First-principles data

[HSE06 on r2SCAN geometries] underdense amorphous InGaZnO4 of density 4.75 g/cm³, O atom (bonded to 1 Ga and 3 Zn at 1.81 to 2.32 Å), defect-free, quenched sample 3 (remark: such values missed their lab check; a learned potential made the glass): quadrupole coupling C_Q of ¹⁷O = 3.33 MHz